DFT results

[GW (G₀W₀@r²SCAN)] Tm3ScS6 (space group C2/m) (remark: 4f levels left out): calculated band gap = 2.77 eV
[r²SCAN] Ag2SiO3(O2) (space group P21): calculated band gap = 0.57 eV
[r²SCAN] Co2Al2Si (space group P-4c2): calculated band gap = 0.00 eV
[DD-r²SCANH] anhydrite (anhydrous calcium sulfate) (space group Cmcm): calculated band gap = 10.54 eV
[r²SCAN+rVV10] WP4 (space group Pmc21), no spin: calculated band gap = 0.00 eV
[DD-r²SCANH with spin-orbit coupling] Mg2NbN3 (space group I4/m): calculated band gap = 4.19 eV
[r²SCAN+rVV10] BiNbO3(O2) (space group P21/c): calculated band gap = 2.69 eV
[evGW0] CaLaMgTaO6 (space group R3): calculated band gap = 7.36 eV
[r²SCAN] Ti3Te2 (space group I4/mmm): calculated band gap = 0.00 eV
[GW (G₀W₀@r²SCAN)] Al3OF7 (space group C2): calculated band gap = 10.65 eV
[HSE] Cu3GeO5 (space group P-1): calculated band gap = 3.34 eV
[HSE] Y3InN4 (space group Cmmm): calculated band gap = 1.90 eV
[HSE] LiSc2O3 (space group Cmcm): calculated band gap = 0.00 eV
[GW (G₀W₀@r²SCAN)] barium titanium trisulfide (space group Cc), start: r²SCAN: calculated band gap = 1.49 eV [observed: BaTiS3 (hexagonal, P63cm): band gap = 0.3 eV (approximate value)]
[r²SCAN] Co2Ni6Cu2H5 (space group P-3m1): calculated band gap = 0.00 eV
[r²SCAN] Fe7Al (space group Im-3m): calculated band gap = 0.00 eV